Within hybrid DFT (HSE06), BaPtIrSi₂ in I-4m2 (on the lattice of BaPtIrGe2) is found to have an electronic density of states near the Fermi level (within about 0.2 eV) of 0.315 states/eV per atom.